r2SCAN predicts that wulfenite (PbMoO4) (I41/a) has a calculated Kane energy at the minimum direct band gap of 2.29 eV.